At the DFT-LDA level, Sc2RuNi (Fm-3m, cubic) shows a bulk modulus of 152 GPa. At the DFT-LDA level, TiRh5 (Cmmm) (+2% uniaxial strain along [001]) shows a volume of 13.5 Å³/atom. According to SevenNet-l3i5 (machine-learned potential), PdAu4Sn (C2/m) has a volume of 18.5 Å³/atom. At the r2SCAN meta-GGA level, Nb2Co5Rh (I4/mmm, tetragonal) shows a density of 9.916 g/cm³, a mean distance to the nearest neighbour of 2.581 Å, a lattice constant a of 5.184 Å, a lattice constant c of 7.270 Å, a mean distance from Rh to its 12 nearest neighbours of 2.585 Å and a mean distance from Co to its 12 nearest neighbours of 2.585 Å. At the DFT-LDA level, AlInSi2O7 (C2) shows an elastic Debye temperature of 616.5 K. At the SevenNet-0 (machine-learned potential) level, BaAg2SnTe4 (I222, orthorhombic) shows a volume of 34.5 Å³/atom. At the DFT (PBEsol) level, BaPt2B2C (I4/mmm, tetragonal) shows an elastic constant C33 of 307.7 GPa, an elastic constant C44 of 69.95 GPa, a Drude plasma energy (mean over directions) of 3.593 eV, a Drude plasma energy (in the basal plane) of 3.555 eV, a Drude plasma energy (along c) of 3.668 eV and a resistivity times mean free path, ρλ (mean over directions) of 26.68 10⁻¹⁶ Ω m². At the PBE0 level, InGaP2O8 (C2) shows a lowest optical phonon at the zone centre (negative if imaginary) of 54.34 cm⁻¹.